Formula & Space group & System & Functional & Remark & Result & experiment \\
\hline
AlSnO3 & P-31m & on the lattice of AlGeO3 & HSE & - & computed smallest direct gap 4.242 eV & - \\
Ge5SSeTe3 & Cm & under biaxial strain of -1% in the (001) plane & HSE & without LO-TO splitting & top optical phonon 249 cm⁻¹ & - \\
ScAl2N3 & Imm2 & - & GGA-PBEsol & - & volume 12 Å³ per atom & - \\
BaLa2SnO6 & R3 & ε_[0001] = -1.5%, uniaxial & r²SCAN & - & computed smallest direct gap 4.119 eV & - \\
SrPb4 & I4/mmm & - & HSE & - & density of states within about 0.2 eV of the Fermi level 0.282 states/eV per atom & - \\
Nb2AuB2 & Cmmm & - & r²SCAN & - & volume 13 Å³ per atom & - \\
TaNb3 & P2/m & with the lattice vectors of TaMo3 & HSE & - & computed band gap 0.0 eV & - \\
KSrSb & P4/nmm & - & GGA-PBEsol & - & lowest optical phonon at the zone centre (negative if imaginary) 25.45 cm⁻¹; onset of strong absorption (10 per μm) 1.842 eV; reflectance at 589 nm 32.26 %; refractive index at 589 nm 3.475; extinction coefficient at 589 nm 0.702; refractive index at 193 nm 1.012 & - \\
NaScO2 & P63/mmc & - & r²SCAN+rVV10+SOC & - & computed smallest direct gap 5.012 eV & - \\
Ta2WB6 & R-3m & - & HSE & without LO-TO splitting & top optical phonon 883 cm⁻¹ & - \\
TiN & P63/mmc & initial structure: wurtzite & MACE-MPA-0 (machine-learned potential) & - & energy relative to the rocksalt structure 131.5 meV/atom & - \\
ReIr5 & Cmmm & +3% biaxial strain in the (001) plane & r²SCAN & - & density of states within about 0.2 eV of the Fermi level 0.773 states/eV per atom; energy relative to the unstrained cell 49.68 meV/atom; mean in-plane stress, positive in tension 17.64 GPa & - \\
CuAg2Al & I4/mmm & with the lattice vectors of CuAg2In & optB88-vdW & without LO-TO splitting & top optical phonon 158 cm⁻¹ & - \\
Mg2STe & P3m1 & at 2 gigapascals & GAM & - & volume 27 Å³ per atom & - \\
CaAu2In2 & I4/mmm & - & LDA (VWN) & - & density of states within about 0.2 eV of the Fermi level 0.501 states/eV per atom & - \\
MoPt2-type WPt2 & - & under biaxial strain of +3% in the (001) plane & OFR2 & - & volume 16 Å³ per atom & - \\
ZrTiMo2Si4 & Pm & - & r²SCAN & - & density of states within about 0.2 eV of the Fermi level 0.488 states/eV per atom & - \\
Ru2CoAl3 & P4/mmm & - & GGA-PBEsol & - & bulk modulus 208 GPa & - \\
Tl2SnSTe2 & P3m1 & - & GGA-PBEsol & without LO-TO splitting & top optical phonon 159 cm⁻¹ & - \\
BaPdSn & P63/mmc & - & MS-PBEl & doubtful: it includes the strain energy of another functional's geometry & energy of formation -0.7 eV per atom & - \\
Na2MgZrSe4 & P2/m & +1% biaxial strain parallel to (010), zero out-of-plane strain & MACE-MPA-0 (machine-learned potential) & - & energy relative to the unstrained cell 1.387 meV/atom; mean in-plane stress, positive in tension 0.914 GPa & - \\
ZrRh2Cu & P4/mmm & - & DFT-LDA & - & density of states within about 0.2 eV of the Fermi level 0.812 states/eV per atom; mean Fermi velocity 3.146 10⁵ m/s & - \\
VSe2 & P42/mnm & - & GGA-PBEsol & without LO-TO splitting & top optical phonon 326 cm⁻¹ & - \\
MgSc2Pd3 & P4/mmm & at 5 gigapascals & HSE & without LO-TO splitting & top optical phonon 299 cm⁻¹ & - \\
cubic perovskite BaSiO3 & Pm-3m & - & GGA-PBEsol & - & Poisson's ratio (Hill average) 0.222; longitudinal speed of sound in a polycrystal 7.629 km/s; transverse speed of sound in a polycrystal 4.560 km/s; elastic Debye temperature 680.5 K & - \\
cooperite (PtS) & - & - & evGW0@r²SCAN & - & computed band gap 1.4 eV & optical gap 0.8 eV (tetragonal, B17, polycrystal) \\
PdCu2Al & P4/mmm & - & PET-OMAD-S (machine-learned potential) & - & volume 13 Å³ per atom & - \\
zinc-blende SiGe & - & - & PET-OMAD-S (machine-learned potential) & - & shear modulus (Hill average) 46.46 GPa; Young's modulus (Hill average) 116.0 GPa; elastic constant C11 121.0 GPa; elastic constant C12 54.41 GPa; elastic constant C44 58.06 GPa; Poisson's ratio (Hill average) 0.248 & - \\
Ca3Mn2O5 & Immm & - & r²SCAN+rVV10 & - & energy of formation -2.7 eV per atom & - \\
Nb2MoPt & Immm & - & HSE & - & density of states within about 0.4 eV of the Fermi level 0.882 states/eV per atom & - \\
wolframite-type ScTaO4 & - & - & GGA-PBEsol & - & static permittivity 24 & - \\
WC-type ZrS & - & under biaxial strain of -1% in the (10-10) plane & GFN1-xTB (tight binding) & without LO-TO splitting & top optical phonon 223 cm⁻¹ & - \\